Simulation summary

Ce2Zn5Sn in No. 63 / DFT (r2SCAN) / PDOS(EF) of cerium 5d orbitals per eV per atom of Ce 0.73 / PDOS(EF) of cerium 4f orbitals per eV per atom of Ce 0.98 / PDOS(EF) of zinc 3d orbitals per eV per atom of Zn 0.008 / PDOS(EF) of tin 5s orbitals per eV per atom of Sn 0.009 / PDOS(EF) of tin 5p orbitals per eV per atom of Sn 0.17